First-principles data

formula; system; theory; remark; result
Co at the coincidence boundary between Rh (111) and Ti (0001); area per solute 1.00 nm², surface cell ratio 16:13, relative rotation 13.9°, residual Ti strain 1.6% / 1.6%; r2SCAN; "not checked against measurements; an idealized interface, with no sites tried inside the Ti; a lower structure may exist; the conductor would break within itself first"; impurity segregation energy at the cleaved Ti surface with respect to a substitutional site in the Rh bulk (negative values favour segregation) 0.14 eV
sigma-5 (210)[001] symmetric tilt grain boundary in fcc Rh with Ge impurity; one segregated atom for every 0.81 nm² of boundary; r2SCAN; "not checked against measurements; the host has moments that may be an artifact"; surface segregation energy from a substitutional site in bulk Rh, solute at its most stable site on either fracture surface (negative if bound) -1.64 eV